Simulation summary

Zr2VC [P63/mmc]
functional: HSE03
theoretical E_gap: 0.00 eV